- MgMnNi4Au2N2 (No. 139): vdW-DF-cx (remark: not the ground state) density of states within about 0.2 eV of the Fermi energy 0.573 states/eV per atom, spin polarization near the Fermi level -5.08 %, largest atomic spin magnetic moment 3.124 μ_B
- tetragonal LaCdZnAl<sub>2</sub> (I-4m2, tetragonal): SOGGA density of states within about 0.2 eV of the Fermi energy 0.294 states/eV per atom